Simulation summary

compound  case  method  remark  adsorption energy before reaction (negative if bound) [eV]  reaction energy (from the separated reactants to the separated products) [eV]  reaction energy (from the separated reactants to the adsorbed products, before desorption) [eV]  desorption energy of the gaseous product [eV]
Si(111):H (one H per top-layer Si)  reaction Si-H* + AlCl3 → Si-AlCl2* + HCl (ligand exchange on a hydrogen-ended surface), 1.15 nm² cell  r²SCAN+rVV10  not checked against measurements  -0.64  0.99  0.47  0.52